Simulation summary

crystal	space group	system	functional	theoretical band-gap energy [eV]
ZrMoCS	P-6m2, hexagonal	ordered P-6m2 structure with 100% unlike-atom pairs	PBE	0.00